Calculated properties

When an Iᵢ center in titanium monosilicide in #62 (another low site, I takes a site of Si and pushes that atom out, I next to 7 Ti and 3 Si, host Si displaced off the lattice sites, 0.24 Å from the nearest ideal Si site) is calculated with r²SCAN, the ħω_min of the three I normal modes (frozen host) is 20 meV, the second-lowest of the three local vibrational mode energies of I (host atoms fixed) is 22 meV and the ħω_max of the three I modes (fixed host) is 23 meV.

We ran r²SCAN on interstitial I in IrAl in Pm-3m (most stable site, I next to 2 Al and 4 Ir, host Al displaced off the lattice sites) (remark: the real crystal is probably full of vacancies, unlike this ideal one) and found that its ħω_min of the three I normal modes (frozen host) is 23 meV, its second-lowest of the three local vibrational mode energies of I (host atoms fixed) is 24 meV and its ħω_max of the three I modes (fixed host) is 36 meV.

We ran r²SCAN on an Iᵢ center in titanium(IV) carbide in #225 (most stable site, I takes a site of C and pushes that atom out, I next to 6 Ti and 13 C, host C displaced off the lattice sites) and found that its ħω_min of the three I normal modes (frozen host) is 28 meV, its second-lowest of the three local vibrational mode energies of I (host atoms fixed) is 29 meV and its ħω_max of the three I modes (fixed host) is 31 meV.